DFT results

LC-ωPBE gives GdHgAsO (space group P4/nmm) a maximum site-projected spin moment of 6.812 Bohr magnetons.